Simulation summary

| Crystal | Symmetry | System | Functional | Remark | (-/2-) level relative to the valence band maximum [eV] | (-/2-) level's depth below the conduction band minimum [eV] |
|---|---|---|---|---|---|---|
| zinc-blende GaAs | F-43m | As on Ga's site next to a vacancy of Ga, net spin 0 μB at charge -1 and 1 μB at charge -2 | HISS | this method missed its lab check | 1.46 | 0.26 |